When an O atom (of a hydroxyl; neighbours Zn at 1.95 Å (which has 5 O), In at 2.10 Å (6 O); H at 0.983 Å; 0.98 Å from the defect) at interstitial H (charge +1; as a hydroxyl; nearest metals Zn at 2.3 Å, In at 2.6 Å, Ga at 2.8 Å, Zn at 2.9 Å and Ga at 2.9 Å) in a-In–Ga–Zn–O with cation ratio In:Ga:Zn = 1:3:2 is calculated with r²SCAN (remark: not checked against measurements; a learned potential made the glass; includes a lasting rearrangement of the glass; without the cell's charged background, about 0.2 eV higher per unit of positive charge; with the core hole its sign may differ), the initial-state O 1s core-level binding energy shift relative to the O average in the defect-free film is -0.08 eV and the initial-state ΔBE(O 1s) vs. the same atom without the defect is -0.15 eV. When a Ge atom (in C10H28GeO2SbSi2; bonded to 2 O and Sb, and to O of the surface) of the adsorbed product of the step O-Ge(OEt)3* + Sb(SiMe3)3 → O-Ge(OEt)2(Sb(SiMe3)2)* + SiMe3(OEt) (earlier: Ge(OEt)4 binds at O-H and loses OEt as EtOH) on α-cristobalite SiO2(101) with 4.9 Q³ silanols/nm² (0.61 nm⁻² coverage) is calculated with HSE06 ΔSCF on r2SCAN+rVV10 geometries (remark: its lab check passed, but had no case like this; a 3p hole stands in for the 3d one; the product may have lower forms; less sure, as electrons probably drifted into a level that the hole pulls down), the Ge 3d5/2 core-level binding energy (CLBE, from the surface's pre-adsorption vacuum level, aligned to one measured peak) is 37.06 eV. We ran r2SCAN+rVV10 on interstitial oxygen near the interface between amorphous HfO2 and monolayer MoS2 (0.1 Å into the monolayer MoS2 from interface 1, bonded to 1 S at charge 0, bonded to 1 H + 1 Hf at charge -2) (remark: one site in one model; a metastable level in HSE06; the defect moves or rebonds away from this site; the same calculation in HSE06 missed its lab check) and found that its ε(-1/-2) − E_VBM (monolayer MoS2) is 0.71 eV. We ran r²SCAN on an O atom (bonded to 3 Ga; 3.19 Å from the defect) at an O vacancy holding two H (charge 0; as two H on metals; the missing O was bonded to 3 Ga and 1 Zn; nearest metals Ga at 1.7 Å, Ga at 2.0 Å, Ga at 2.4 Å, Zn at 2.7 Å and Ga at 3.5 Å) in amorphous In-Ga-Zn oxide (In:Ga:Zn = 1:4:1) (remark: not checked against measurements; a learned potential made the glass; with the core hole its sign may differ) and found that its initial-state O 1s core-level binding energy shift relative to the O average in the defect-free film is 0.28 eV and its initial-state ΔBE(O 1s) vs. the same atom without the defect is 0.06 eV.